formula & system & method & remark & result \\
\hline
amorphous In-Zn-O with In:Zn = 2:1 & O atom (bonded to 3 In; 2.73 Å from the defect) at an O vacancy with one H 2.5 Å away (charge -1; as H on metal; the missing O was bonded to 4 In; the metals nearest to the vacant site are In at 1.6 Å, In at 1.9 Å, In at 2.4 Å, In at 2.6 Å and Zn at 3.6 Å) & DFT (r2SCAN) & not checked against measurements; a learned potential made the glass; it may ionize in a larger cell; metals trap two of the electrons, and in HSE06 such forms are almost never as stable as charge +1; without the cell's charged background, about 0.2 eV higher per unit of positive charge; with the core hole its sign may differ & initial-state ΔBE(O 1s) vs. the O mean in the defect-free film -0.10 eV; initial-state ΔBE(O 1s) vs. the same atom without the defect 0.17 eV \\
pristine Cu2O (111) facet & surface O atom (bonded to H and 3 Cu; 0.1 Å below the adsorbate-free surface's top heavy atom) beside reacted HF (split into F (on Cu) and H (on O)), θ = 0.81 nm⁻² & PBEsol ΔSCF on r2SCAN+rVV10 geometries & its lab check passed, but had no case like this; another termination may be more stable; the surface is metastable, as it has a lower form; includes a rearrangement of the slab; other products may be lower & O 1s core-level binding energy (CLBE, from the surface's pre-adsorption vacuum level, aligned to one measured peak) 538.04 eV; O 1s binding energy shift relative to the substrate peak 2.03 eV \\
pristine Ni(111) & ordered monolayer of the amine C6H7N (R-NH2 → RNH2*, R = phenyl), packing density 3.85 molecules/nm², 2 per supercell & optB88-vdW on rev-vdW-DF2 geometries & not checked against measurements; uncertain by about 0.2 μB & m_spin(coated FM slab) − m_spin(uncoated FM slab) -0.2 μB per molecule \\
corundum (aluminum oxide) & pair made of F substituting for O and Ga substituting for Al (F_O–Ga_Al), charge 0, spin 1/2, about C1 symmetry, nucleus: O with 3 Al at 1.81 to 1.93 Å and 1 Ga at 2.25 Å, 2.25 Å from the atom with the most spin & hybrid DFT (HSE06) & this charge is never the stable one & atomic p spin population ρp (PAW sphere) 0.042 electrons \\